Computed values

a Si vacancy near the interface of SiO2 on Si0.75Ge0.25(110) strained to Si, 0.8 Å into the Si0.75Ge0.25 from interface 1, at a site bonded to 1 O + 3 Si | hybrid DFT (HSE06) (remark: one site in one model; one charge is only metastable; includes a wider rearrangement of the stack; not converged with the cell's size; this method missed its lab check) | vertical charge transition level above the Si$_{0.75}$Ge$_{0.25}$ VBM (charge +2 → +1) -0.17 eV | reorganisation energy released in charge state +1 after vertical charge transition from +2 0.19 eV | mass-weighted distortion ΔQ (+2/+1) 2.4 amu^½ Å